DFT results

compound & symmetry & method & remark & formation enthalpy [eV per atom] & expt. \\
\hline
trigonal Ga2 Ge2 Te5 & No. 164 & DFT-r2SCAN & doubtful: it includes the strain energy of another functional's geometry & -0.1 & - \\
trigonal C1 Mo1 N1 Ta1 & No. 156 & PET-OMAD-S (machine-learned potential) & - & -0.5 & - \\
monoclinic O3 Ru1 Ti1 & No. 9 & RPBE & doubtful: it includes the strain energy of another functional's geometry & -1.8 & - \\
orthorhombic Co1 F7 K2 Mn1 & No. 74 & PBE+U & - & -2.8 & - \\
monoclinic Ga1 Ge1 Sb3 Sn1 Te8 & No. 6 & DFT-r2SCAN & - & -0.1 & - \\
hexagonal C2 Cr4 Ga1 In1 & No. 187 & DFT-PBEsol & - & -0.1 & - \\
B1 calcium oxide & - & r2SCAN+D3(BJ) & - & -3.3 & formation enthalpy -635.5 kJ/mol, or -3.293 eV/atom (298.15 K) \\
GeSb2S4 & I-4m2 & rVV10 & - & -0.3 & - \\
W3MoS8 & P-6m2 & PBE+D3(BJ) & - & -1.0 & - \\
rock-salt InP & Fm-3m & revTPSS & - & 0.0 & InP (F-43m): formation enthalpy -88.7 kJ/mol (298 K) \\
MgGeO2 & P3m1 & vdW-DF-C09 & doubtful: it includes the strain energy of another functional's geometry & -1.8 & - \\
rhombohedral As1 Ga4 P1 Sb2 & No. 160 & DFT-PBE & - & -0.2 & - \\
orthorhombic Cu5 Ni1 Sn2 & No. 38 & SCAN & doubtful: it includes the strain energy of another functional's geometry & 0.0 & - \\
monoclinic Au4 F3 N3 & No. 5 & optB88-vdW & doubtful: it includes the strain energy of another functional's geometry & 0.3 & - \\
Y3Co8Sn4 & P63mc & DFT-PBE & - & -0.3 & - \\
hexagonal As1 Bi2 In2 Ti1 & No. 187 & PBE+D3(BJ) & not the ground state & 0.2 & - \\
trigonal ZnSiN$_{2}$ (zinc silicon nitride) & No. 156 & DFT-PBE & doubtful: it includes the strain energy of another functional's geometry & -0.4 & - \\
monoclinic Al1 As2 Cl2 Nb1 & No. 10 & rev-vdW-DF2 & - & -0.6 & - \\
monoclinic Cd1 Mg2 O4 Zn1 & No. 6 & DFT-PBE & - & -1.9 & - \\
trigonal Bi1 Mn1 N1 Sn1 & No. 156 & RPBE & not the ground state; doubtful: it includes the strain energy of another functional's geometry & 0.3 & - \\
tetragonal Ba1 Nd1 O5 V2 & No. 123 & DFT-PBEsol & doubtful: the run may have ended in a false, metastable or unconverged electronic or spin state & -2.8 & - \\
monoclinic As1 Ga2 In2 P3 & No. 8 & DFT-r2SCAN & doubtful: it includes the strain energy of another functional's geometry & -0.4 & - \\
rhombohedral In1 Sb1 Se1 Te2 & No. 160 & SevenNet-l3i5 (machine-learned potential) & doubtful: it includes the strain energy of another functional's geometry & -0.2 & - \\
tetragonal Ca1 Mn1 Si1 & No. 129 & DFT (LDA) & doubtful: it includes the strain energy of another functional's geometry & -0.4 & - \\